Simulation summary

Calculations on the (11-20) facet of YScSe2 (P-3m1) (9.5 Å film) with HSE06 yield a work function of 2.7 eV.
With TM, we obtain for the (100) facet of YAu (Cmcm) (5.5 Å film) a work function of 3.5 eV.
With HSEsol, we obtain for the (100) surface of Au2InSn (Pmmn) (4.2 Å film) (remark: doubtful) a work function of 4.2 eV.
With PBEsol, we obtain for substitutional Al on the Ge site (AlGe) (4-fold site) in a sheet of Ge2Te3 (6.25% Al) a work function of 4.9 eV.